The etch step Cl2(g) → Cl (held as an anion, near the surface but with no covalent bond to it) + Cl (on the site's own Si and its neighbour Si), with the surface's Si-Si parted (the first reaction of Cl2 near the Si-Si back bond of (*Si)2(*SiCl)SiCl) on Si(100)-(2×1) passivated with one Cl per dimer atom (two per dimer) (1.18 nm^2 surface supercell) was studied in transition-state theory on RPBE//r2SCAN+rVV10 (remark: r2SCAN+rVV10 missed its lab check on barriers; another bond may react more easily), where its log10(rate/s⁻¹) per free site, from the gas at 1 Torr and 25 °C equals -20.2, its log10(rate/s⁻¹) per free site, from the gas at 1 Torr and 250 °C equals -10.5 and its log10(rate/s⁻¹) per free site, from the gas at 1 Torr and 600 °C equals -5.2. Within transition-state theory on r2SCAN+rVV10, the etch step (*O)3SiF + HBr(g) → (*O)2SiBrF + *OH (HBr breaking the Si-O back bond) on a-SiO2 with 4.1 surface OH sites per nm² (Si site with initial bond lengths Si-F 1.56 Å and Si-O 1.61, 1.62, 1.63 Å, breaking the 1.63 Å bond, 1.45 nm² cell) (remark: this method missed its lab check on barriers; one patch of a glass that a learned potential made; one site of one small amorphous model; the surface is metastable, as it has a lower form) is found to have a log10(r/s⁻¹) for barrier crossing per vacant site from the gas at 1 Torr and 25 °C of -12.2, a log10(r/s⁻¹) for barrier crossing per vacant site from the gas at 1 Torr and 250 °C of -6.0, a log10(r/s⁻¹) for barrier crossing per vacant site from the gas at 1 Torr and 600 °C of -2.6, a log10 of the rate constant in s⁻¹ for passage from the adsorbed state through the TS at 25 °C of -11.3, a log10 of the rate constant in s⁻¹ for passage from the adsorbed state through the TS at 250 °C of -1.5 and a log10 of the rate constant in s⁻¹ for passage from the adsorbed state through the TS at 600 °C of 3.7.